compound & case & method & remark & result \\
\hline
bare Ru(0001) & reaction AlMe3 → C3H8Al* + H* (by C-H scission; AlMe3 = trimethylaluminium) at a full inhibitor layer of acetic acid (bound by AcOH → C2H3O2* + ½ H2; 7.6 per nm²), less one molecule per cell,, 1.57 nm² cell, gas at 10 Pa & transition-state theory on rev-vdW-DF2//r2SCAN+rVV10 & not checked against measurements; an unconfirmed saddle; assumes that the H is carried off; the inhibitors move aside, over an unknown barrier; with estimated vibrations & log10 of net reaction events per site per second at 150 °C, disregarding competing reactions 0.6; log10 of net reaction events per site per second at 250 °C, disregarding competing reactions 0.2; log10 of net reaction events per site per second at 350 °C, disregarding competing reactions 0.0 \\
β-Si$_{3}$N$_{4}$(0001) slab carrying 6.0 OH and 6.0 NH surface groups per nm² & reaction O-[C3H9Si]* + Hf(NMe2)4 → O-Hf(NMe2)3* + [C3H9Si]NMe2 (Hf(NMe2)4 = tetrakis(dimethylamido)hafnium) at a full inhibitor layer of (dimethylamino)trimethylsilane (bound by SiMe3(NMe2) + H* → SiC3H9* + C2H7N; 2.0 per nm²), 1.50 nm² surface unit cell, gas-phase pressure of 10 Pa & transition-state theory on rev-vdW-DF2//r2SCAN+rVV10 & not checked against measurements; from a constrained structure, not a true saddle; the slab has a lower form; with estimated vibrations & log10 of net reaction events per site per second at 150 °C, disregarding competing reactions -28.4; log10 of net reaction events per site per second at 250 °C, disregarding competing reactions -23.5; log10 of net reaction events per site per second at 350 °C, disregarding competing reactions -20.2 \\
dried amorphous SiO$_{2}$ surface exposing strained Si sites (free OH density 1.4 nm⁻²) & reaction Ge2H6 → Ge2H5* + H* (with the H going to the surface's O, opening one of the surface's Si-O bonds), 1.45 nm² surface unit cell, gas-phase pressure of 10 Pa & transition-state theory on r2SCAN+rVV10 & this method missed its lab check on sticking probabilities; one patch of a glass that a learned potential made; the slab has a lower form & log10 of net reaction events per site per second at 150 °C, disregarding competing reactions -9.1; log10 of net reaction events per site per second at 250 °C, disregarding competing reactions -7.2; log10 of net reaction events per site per second at 350 °C, disregarding competing reactions -5.9; log10 of net reaction events per site per second at 450 °C, disregarding competing reactions -5.0 \\
wurtzite ZnO(0001) surface hydroxylated with 5.6 OH/nm² at bridging sites & reaction BuSH → SBu* + H* (by S-H scission; BuSH = butanethiol), 1.08 nm² surface unit cell, gas-phase pressure of 10 Pa & transition-state theory on rev-vdW-DF2//r2SCAN+rVV10 & this method missed its lab check on sticking probabilities; includes a rearrangement of the surface; no saddle was found; other bonds change too; the polar slab has an unscreened field; the product can fall back, so it assumes a further step that takes 1 s & log10 of net reaction events per site per second at 150 °C, disregarding competing reactions 4.4; log10 of net reaction events per site per second at 250 °C, disregarding competing reactions 2.0; log10 of net reaction events per site per second at 350 °C, disregarding competing reactions -0.6; log10 of net reaction events per site per second at 450 °C, disregarding competing reactions -2.4 \\
amorphous HfO2 with 6.7 OH per nm² & reaction O-H* + HfCp(NMe2)3 → O-Hf(C5H5)(NMe2)2* + HNMe2 (HfCp(NMe2)3 = (cyclopentadienyl)tris(dimethylamido)hafnium) at a full inhibitor layer of HCOOH (bound by HCOOH + OH* → CHO2* + H2O; 6.7 per nm²), less one molecule per cell,, 1.19 nm² cell, gas at 10 Pa & transition-state theory on optB88-vdW//r2SCAN+rVV10 & not checked against measurements; a lower path may exist; a surface atom is drawn up, over an unknown barrier; from a constrained structure, not a true saddle; one patch of a glass that a learned potential made; other bonds change too; the top may be a constrained point on the way into the layer; with estimated vibrations & log10 of net reaction events per site per second at 150 °C, disregarding competing reactions -18.8; log10 of net reaction events per site per second at 250 °C, disregarding competing reactions -16.6; log10 of net reaction events per site per second at 350 °C, disregarding competing reactions -15.1 \\
model native oxide of W: a-WO$_{3}$, 4.1 OH nm⁻² & reaction O-H* + Ru(EtCp)2 → O-Ru(EtCp)* + EtCpH (Ru(EtCp)2 = bis(ethylcyclopentadienyl)ruthenium) at a full inhibitor layer of (dimethylamino)trimethylsilane (bound by SiMe3(NMe2) + H* → SiC3H9* + C2H7N; 2.7 per nm²), less one molecule per cell,, 1.46 nm² surface unit cell, gas-phase pressure of 10 Pa & transition-state theory on HSE06-D3(BJ)//r2SCAN+rVV10 & not checked against measurements; no saddle was found; one patch of a glass that a learned potential made; the products lie above the transition state; with estimated vibrations & log10 of net reaction events per site per second at 150 °C, disregarding competing reactions -28.6; log10 of net reaction events per site per second at 250 °C, disregarding competing reactions -23.4; log10 of net reaction events per site per second at 350 °C, disregarding competing reactions -19.9 \\
amorphous Ta2O5 with 4.7 OH per nm² & reaction O-H* + Ru(dmpd)2 → O-Ru(dmpd)* + Hdmpd (Ru(dmpd)2 = bis(2,4-dimethylpentadienyl)ruthenium), 1.27 nm² cell, gas at 10 Pa & transition-state theory on r2SCAN+rVV10 & this method missed its lab check on sticking probabilities; a higher saddle may lie on the way; an upper limit; one patch of a glass that a learned potential made; the slab has a lower form & log10 of net reaction events per site per second at 150 °C, disregarding competing reactions 3.0; log10 of net reaction events per site per second at 250 °C, disregarding competing reactions 4.0; log10 of net reaction events per site per second at 350 °C, disregarding competing reactions 3.9; log10 of net reaction events per site per second at 450 °C, disregarding competing reactions 3.7 \\
clean tungsten (110) surface & reaction Hf(NMe2)4 → Hf(NMe2)3* + NMe2* (Hf(NMe2)4 = tetrakis(dimethylamido)hafnium) at a full inhibitor layer of methoxytrimethylsilane (bound by SiMe3(OMe) → SiC4H11O* + ½ H2; 2.7 per nm²), 1.48 nm² surface unit cell, gas-phase pressure of 10 Pa & transition-state theory on r2SCAN+rVV10 & not checked against measurements; the inhibitors move aside, over an unknown barrier; the product can fall back, so it assumes a further step that takes 1 s; with estimated vibrations & log10 of net reaction events per site per second at 150 °C, disregarding competing reactions -24.0; log10 of net reaction events per site per second at 250 °C, disregarding competing reactions -21.0; log10 of net reaction events per site per second at 350 °C, disregarding competing reactions -20.4 \\
clean molybdenum (110) surface & reaction GaMe3 → GaMe2* + Me* (GaMe3 = trimethylgallium) at a full inhibitor layer of butanethiol (bound by BuSH → C4H9S* + ½ H2; 5.9 per nm²), less one molecule per cell,, 1.54 nm² surface unit cell, gas-phase pressure of 10 Pa & transition-state theory on r2SCAN+rVV10 & not checked against measurements; from a constrained structure, not a true saddle; the product can fall back, so it assumes a further step that takes 1 s; the top may be a constrained point on the way into the layer; with estimated vibrations & log10 of net reaction events per site per second at 150 °C, disregarding competing reactions -5.8; log10 of net reaction events per site per second at 250 °C, disregarding competing reactions -7.3; log10 of net reaction events per site per second at 350 °C, disregarding competing reactions -8.4 \\
clean copper (111) surface & reaction Hf(NEtMe)4 → Hf(NEtMe)3* + NEtMe* (Hf(NEtMe)4 = tetrakis(ethylmethylamido)hafnium) at a full inhibitor layer of 3-hexyne (bound by hexyne → C6H9* + ½ H2; 2.7 per nm²), less one molecule per cell,, 1.48 nm² surface unit cell, gas-phase pressure of 10 Pa & transition-state theory on rev-vdW-DF2//r2SCAN+rVV10 & not checked against measurements; the inhibitors move aside, over an unknown barrier; the product can fall back, so it assumes a further step that takes 1 s; with estimated vibrations & log10 of net reaction events per site per second at 150 °C, disregarding competing reactions -25.3; log10 of net reaction events per site per second at 250 °C, disregarding competing reactions -23.6; log10 of net reaction events per site per second at 350 °C, disregarding competing reactions -22.5 \\
hydroxylated monoclinic ZrO2(-111), with 4.5 bridging OH per nm² & reaction O-H* + MoO2Cl2 → O-MoO2Cl* + HCl at a full inhibitor layer of (dimethylamino)trimethylsilane (bound by SiMe3(NMe2) + H* → SiC3H9* + C2H7N; 3.0 per nm²), less one molecule per cell,, 1.33 nm² cell, gas at 10 Pa & transition-state theory on r2SCAN+rVV10 & not checked against measurements; from a constrained structure, not a true saddle; the products lie above the transition state; with estimated vibrations & log10 of net reaction events per site per second at 250 °C, disregarding competing reactions 4.2; log10 of net reaction events per site per second at 400 °C, disregarding competing reactions 4.2; log10 of net reaction events per site per second at 550 °C, disregarding competing reactions 4.1 \\
bare Co(0001) & reaction CoCp2 → C10H9Co* + H* (by C-H scission; CoCp2 = bis(cyclopentadienyl)cobalt) at a full inhibitor layer of bis(dimethylamino)dimethylsilane (bound by SiMe2(NMe2)2 → SiC6H17N2* + ½ H2; 0.7 per nm²), 1.47 nm² cell, gas at 10 Pa & transition-state theory on r2SCAN+rVV10 & not checked against measurements; assumes that the H is carried off; its electronic state is in doubt; with estimated vibrations & log10 of net reaction events per site per second at 150 °C, disregarding competing reactions 4.3; log10 of net reaction events per site per second at 250 °C, disregarding competing reactions 4.2; log10 of net reaction events per site per second at 350 °C, disregarding competing reactions 4.2 \\
amorphous Al2O3 with 7.2 OH per nm² & reaction O-H* + AsH3 → O-AsH2* + H2, 1.11 nm² cell, gas at 10 Pa & transition-state theory on HSE06-D3(BJ)//r2SCAN+rVV10 & r2SCAN+rVV10 missed its lab check on sticking probabilities; a lower path may exist; a product has no bond to the surface, and might desorb; includes a surface proton's move; one patch of a glass that a learned potential made; the slab has a lower form & log10 of net reaction events per site per second at 150 °C, disregarding competing reactions -18.0; log10 of net reaction events per site per second at 250 °C, disregarding competing reactions -14.5; log10 of net reaction events per site per second at 350 °C, disregarding competing reactions -12.1; log10 of net reaction events per site per second at 450 °C, disregarding competing reactions -10.4 \\
amorphous InGaZnO4 with 6.9 OH per nm² & reaction O-[C3H9Si]* + HfCl4 → O-HfCl3* + [C3H9Si]Cl at a full inhibitor layer of (dimethylamino)trimethylsilane (bound by SiMe3(NMe2) + H* → SiC3H9* + C2H7N; 3.4 per nm²), 1.16 nm² cell, gas at 10 Pa & transition-state theory on rev-vdW-DF2//r2SCAN+rVV10 & not checked against measurements; one patch of a glass that a learned potential made; the slab has a lower form; with estimated vibrations & log10 of net reaction events per site per second at 150 °C, disregarding competing reactions -22.3; log10 of net reaction events per site per second at 250 °C, disregarding competing reactions -18.4; log10 of net reaction events per site per second at 350 °C, disregarding competing reactions -15.8 \\
OH-covered wurtzite CoO(0001) (5.7 bridging OH/nm²) as a model for the native oxide on Co & reaction [C2H3O2]* + MoCl5 → Cl* + [C2H3O2]MoCl4* at a full inhibitor layer of acetic acid (bound by AcOH + OH* → C2H3O2* + H2O; 5.7 per nm²), less one molecule per cell,, 1.40 nm² surface unit cell, gas-phase pressure of 10 Pa & transition-state theory on optB88-vdW//r2SCAN+rVV10 & not checked against measurements; from a constrained structure, not a true saddle; its electronic state is in doubt; other bonds change too; the product can fall back, so it assumes a further step that takes 1 s; this method nearly closes the oxide's gap; with estimated vibrations & log10 of net reaction events per site per second at 250 °C, disregarding competing reactions -5.6; log10 of net reaction events per site per second at 400 °C, disregarding competing reactions -6.9; log10 of net reaction events per site per second at 550 °C, disregarding competing reactions -8.1 \\
amorphous MoO3 with 4.1 OH per nm² (a model of molybdenum's native oxide) & reaction [C4H9O3P]H* + HfCl4 → [C4H9O3P]HfCl3* + HCl at a full inhibitor layer of butylphosphonic acid (bound by BuPO3H2 + OH* → PC4H10O3* + H2O; 3.4 per nm²), 1.46 nm² cell, gas at 10 Pa & transition-state theory on HSE06-D3(BJ)//r2SCAN+rVV10 & not checked against measurements; a chelated product may be lower; a structure isn't fully relaxed; from a constrained structure, not a true saddle; one patch of a glass that a learned potential made; with estimated vibrations & log10 of net reaction events per site per second at 150 °C, disregarding competing reactions 4.2; log10 of net reaction events per site per second at 250 °C, disregarding competing reactions 4.1; log10 of net reaction events per site per second at 350 °C, disregarding competing reactions 4.1 \\
Cu$_{2}$O(100) with bridging OH at an areal density of 5.6/nm², standing in for copper's native oxide & reaction [C4H9O3P]H* + Hf(NMe2)4 → [C4H9O3P]Hf(NMe2)3* + HNMe2 (Hf(NMe2)4 = tetrakis(dimethylamido)hafnium) at a full inhibitor layer of butylphosphonic acid (bound by BuPO3H2 + OH* → PC4H10O3* + H2O; 5.6 per nm²), 1.43 nm² surface unit cell, gas-phase pressure of 10 Pa & transition-state theory on HSE06-D3(BJ)//r2SCAN+rVV10 & not checked against measurements; from a constrained structure, not a true saddle; the final products' energy is unknown; with estimated vibrations & log10 of net reaction events per site per second at 150 °C, disregarding competing reactions -68.6; log10 of net reaction events per site per second at 250 °C, disregarding competing reactions -56.5; log10 of net reaction events per site per second at 350 °C, disregarding competing reactions -48.3 \\
(110) face of silicon in which every outermost atom carries one hydrogen atom & reaction Si-H* + SiH3Cl → Si-SiH2Cl* + H2, 1.25 nm² surface unit cell, gas-phase pressure of 10 Pa & transition-state theory on rev-vdW-DF2//r2SCAN+rVV10 & this method missed its lab check on sticking probabilities; with estimated vibrations & log10 of net reaction events per site per second at 150 °C, disregarding competing reactions -21.6; log10 of net reaction events per site per second at 250 °C, disregarding competing reactions -17.2; log10 of net reaction events per site per second at 350 °C, disregarding competing reactions -14.3; log10 of net reaction events per site per second at 450 °C, disregarding competing reactions -12.1 \\
TiN (100), bare & reaction Ru(PhEt)(Et-chd) → Ru(PhEt)* + Et-chd* (Ru(PhEt)(Et-chd) = (1-ethyl-1,4-cyclohexadiene)(ethylbenzene)ruthenium) at a full inhibitor layer of acetic acid (bound by AcOH → C2H3O2* + ½ H2; 5.6 per nm²), 1.78 nm² surface unit cell, gas-phase pressure of 10 Pa & transition-state theory on rev-vdW-DF2//r2SCAN+rVV10 & not checked against measurements; a structure isn't fully relaxed; from a constrained structure, not a true saddle; its electronic state is in doubt; the final products' energy is unknown; with estimated vibrations & log10 of net reaction events per site per second at 150 °C, disregarding competing reactions -59.6; log10 of net reaction events per site per second at 250 °C, disregarding competing reactions -48.4; log10 of net reaction events per site per second at 350 °C, disregarding competing reactions -40.9 \\
Ge(100)-(2×1), with one H on each dimer atom & reaction PH3 → PH2* + H*, 1.28 nm² cell, gas at 10 Pa & transition-state theory on ωB97M-V//r2SCAN+rVV10 & r2SCAN+rVV10 missed its lab check on sticking probabilities; the product can fall back, so it assumes a further step that takes 1 s & log10 of net reaction events per site per second at 150 °C, disregarding competing reactions -15.5; log10 of net reaction events per site per second at 250 °C, disregarding competing reactions -12.2; log10 of net reaction events per site per second at 350 °C, disregarding competing reactions -10.4; log10 of net reaction events per site per second at 450 °C, disregarding competing reactions -10.4 \\